{"formula": "V2Pt3Zn (110) surface", "sg": "P4/mmm, tetragonal", "case": "7.7-Å-thick slab", "xc": "DFT (PBEsol)", "E_surf [J/m^2]": 2.66}
{"formula": "BaNiGe2 (11-20) surface", "sg": "R-3m, rhombohedral", "case": "6.1-Å-thick slab", "xc": "HSEsol+SOC", "remark": "doubtful: it includes the strain energy of another functional's geometry", "E_surf [J/m^2]": 0.82}
{"formula": "Ti2Pt2GaSb (110) surface", "sg": "I-42d, tetragonal", "case": "10.7-Å-thick slab", "xc": "PET-OMat-S+D3(BJ) (machine-learned potential)", "E_surf [J/m^2]": 2.13}
{"formula": "YNbO4 (yttrium orthoniobate)", "sg": "P2/c, monoclinic", "case": "(010)-oriented surface, 10.8-Å-thick slab", "xc": "hybrid DFT (HSE06)", "E_surf [J/m^2]": 1.34}
{"formula": "Sr2SnO4 (distrontium stannate)", "sg": "Cmce, orthorhombic", "case": "(110)-oriented surface, 13.0-Å-thick slab", "xc": "WC", "E_surf [J/m^2]": 1.21}
{"formula": "MgY2Te4 (010) surface", "sg": "C2/m, monoclinic", "case": "4.3-Å-thick slab", "xc": "DFT (PBEsol)", "E_surf [J/m^2]": 0.40}
{"formula": "BeH2", "sg": "I-42d", "case": "(110) surface, 8.3 Å film", "xc": "r2SCAN+rVV10", "E_surf [J/m^2]": 1.04}
{"formula": "IrB (iridium monoboride)", "sg": "Pnma, orthorhombic", "case": "(100)-oriented surface, 11.5-Å-thick slab", "xc": "DFT (LDA)", "remark": "doubtful: it includes the strain energy of another functional's geometry", "E_surf [J/m^2]": 1.60}
{"formula": "ordered Sc0.4In0.4Ga0.2N (100) surface", "sg": "C2/m, monoclinic", "case": "13.8-Å-thick slab", "xc": "DFT (r2SCAN)", "E_surf [J/m^2]": 2.77}
{"formula": "Ti2Ru3Ga", "sg": "P-3m1", "case": "(10-10) surface, 7.4 Å film", "xc": "rev-vdW-DF2", "remark": "doubtful: it includes the strain energy of another functional's geometry", "E_surf [J/m^2]": 2.82}
{"formula": "HfZr3Nb (010) surface", "sg": "P-1, triclinic", "case": "21.0-Å-thick slab", "xc": "optB88-vdW", "remark": "doubtful: it includes the strain energy of another functional's geometry", "E_surf [J/m^2]": 1.73}
{"formula": "half-Heusler VRuSb (110) surface", "case": "12.7-Å-thick slab", "xc": "DFT (LDA)", "remark": "doubtful: it includes the strain energy of another functional's geometry", "E_surf [J/m^2]": 2.02}
{"formula": "ordered In0.4Ga0.6As0.8Sb0.2 (100) surface", "sg": "I-4m2, tetragonal", "case": "8.4-Å-thick slab", "xc": "DFT (PBEsol)", "E_surf [J/m^2]": 0.54}
{"formula": "MgMnGe (100) surface", "sg": "P4/nmm, tetragonal", "case": "7.7-Å-thick slab", "xc": "DFT (PBEsol)", "E_surf [J/m^2]": 1.52}
{"formula": "Sr2InSn (100) surface", "sg": "P21/m, monoclinic", "case": "18.7-Å-thick slab", "xc": "r2SCAN+SOC", "remark": "doubtful: it includes the strain energy of another functional's geometry", "E_surf [J/m^2]": 0.71}
{"formula": "Nb2W2Mo (110) surface", "sg": "Fmm2, orthorhombic", "case": "5.2-Å-thick slab", "xc": "DFT (r2SCAN)", "E_surf [J/m^2]": 3.14}
{"formula": "Nb5S2 (110) surface", "sg": "I4/mmm, tetragonal", "case": "7.1-Å-thick slab", "xc": "BLYP", "remark": "doubtful: it includes the strain energy of another functional's geometry", "E_surf [J/m^2]": 1.07}
{"formula": "Cu5Zn6 (001) surface", "sg": "Immm, orthorhombic", "case": "11.3-Å-thick slab", "xc": "HSE12s", "remark": "doubtful: it includes the strain energy of another functional's geometry", "E_surf [J/m^2]": 1.08}
{"formula": "Y5Ru4Ni (101) surface", "sg": "P4/mmm, tetragonal", "case": "13.2-Å-thick slab", "xc": "MACE-MPA-0 (machine-learned potential)", "E_surf [J/m^2]": 1.60}
{"formula": "RuSeTe (100) surface", "sg": "P21/c, monoclinic", "case": "12.3-Å-thick slab", "xc": "DFT (r2SCAN)", "E_surf [J/m^2]": 0.82}
{"formula": "Mg2Si", "sg": "Pnma", "case": "(001) surface, 16.0 Å film", "xc": "PET-OMAD-S (machine-learned potential)", "E_surf [J/m^2]": 0.86}
{"formula": "CsYHgSe3 (110) surface", "sg": "Cmcm, orthorhombic", "case": "12.2-Å-thick slab", "xc": "DFT (PBEsol)", "E_surf [J/m^2]": 0.35}
{"formula": "CrIr2 (001) surface", "sg": "Cmcm, orthorhombic", "case": "4.2-Å-thick slab", "xc": "r2SCAN+rVV10", "E_surf [J/m^2]": 3.02}
{"formula": "NbAu2 (001) surface", "sg": "Cmcm, orthorhombic", "case": "12.0-Å-thick slab", "xc": "r2SCAN+SOC", "remark": "doubtful: it includes the strain energy of another functional's geometry", "E_surf [J/m^2]": 1.16}
{"formula": "Sc2InSe (11-20) surface", "sg": "R-3m, rhombohedral", "case": "7.3-Å-thick slab", "xc": "hybrid DFT (HSE06)", "remark": "doubtful: it includes the strain energy of another functional's geometry", "E_surf [J/m^2]": 1.03}
{"formula": "Tl2PdClBr3", "sg": "Amm2", "case": "(010) surface, 15.2 Å film", "xc": "optB88-vdW", "remark": "doubtful: it includes the strain energy of another functional's geometry", "E_surf [J/m^2]": 0.30}
{"formula": "IrPTe (001) surface", "sg": "P21/c, monoclinic", "case": "6.0-Å-thick slab", "xc": "DFT (PBEsol)", "E_surf [J/m^2]": 1.03}
{"formula": "AgZnPO4 (silver zinc phosphate)", "sg": "I-4, tetragonal", "case": "(100)-oriented surface, 10.2-Å-thick slab", "xc": "r2SCAN+rVV10", "E_surf [J/m^2]": 0.77}
{"formula": "VNbO4 (001) surface", "sg": "P2/c, monoclinic", "case": "10.0-Å-thick slab", "xc": "DFT (r2SCAN)", "E_surf [J/m^2]": 1.43}
{"formula": "CsTl2NbTe4 (100) surface", "sg": "I-42m, tetragonal", "case": "8.2-Å-thick slab", "xc": "DFT (r2SCAN)", "E_surf [J/m^2]": 0.15}
{"formula": "CeCoGe3 (100) surface", "sg": "I4mm, tetragonal", "case": "6.4-Å-thick slab", "xc": "PET-OMat-S (machine-learned potential)", "E_surf [J/m^2]": 0.97}
{"formula": "Al4CO4", "sg": "Cmc21", "case": "(110) surface, 9.6 Å film", "xc": "rSCAN", "remark": "doubtful: it includes the strain energy of another functional's geometry", "E_surf [J/m^2]": 2.63}